Calculated properties

m-hafnium(IV) oxide, rhodium on the hafnium site (Rh(Hf)), overall spin moment 0 μB when the defect charge is -3, 1 μB when it is -4, metastable arrangement when it is -3 | DD-r²SCAN (remark: a lower electronic state was found; one charge is never the lowest (negative U); the host also self-traps holes; such values missed their lab check) | emission width at 0 K (hole capture at charge -4) 0.51 eV
elemental silicon-I, gold–hydrogen complex (Au(Si)–Hᵢ), N↑ − N↓ equivalent to 1 μB at q = -1 and 0 μB at q = -2 | DD-r²SCAN (remark: such values missed their lab check) | emission width at 0 K (hole capture at charge -2) 0.10 eV
β-trisilicon tetranitride, antimony on the silicon site (Sb(Si)), overall spin moment 1 μB when the defect charge is 0, 0 μB when it is -1, metastable arrangement when it is -1 | r2SCAN (remark: one charge is never the lowest (negative U); such values missed their lab check) | emission width at 0 K (electron capture at charge 0) 0.52 eV | emission width at 0 K (hole capture at charge -1) 0.55 eV
wurtzite gallium mononitride, silicon on the nitrogen site (Si(N)), overall spin moment 1 μB when the defect charge is +2, 2 μB when it is +1, metastable arrangement when it is +1 | HISS (remark: it has rearranged away from the named sites; one charge is never the lowest (negative U); the same atoms are lower as another defect; such values missed their lab check) | emission width at 0 K (hole capture at charge +1) 0.36 eV
4H-carborundum, fluorine–vacancy complex (F(C)–V(Si)), h site of C, k site of Si, net magnetization 0 μB in the -1 charge state and 1 μB in the -2 charge state, -2 charge state in a metastable structure | r2SCAN (remark: a lower electronic state was found; such values missed their lab check) | emission width at 0 K (hole capture at charge -2) 0.39 eV
c-diindium trioxide, vacancy–hydrogen complex (V(O)–Hᵢ), N↑ − N↓ equivalent to 0 μB at q = +3 and 1 μB at q = +2 | DD-r²SCAN (remark: one charge is never the lowest (negative U); the pair isn't bound at some charges; the host also self-traps holes; such values missed their lab check) | emission width at 0 K (hole capture at charge +2) 0.41 eV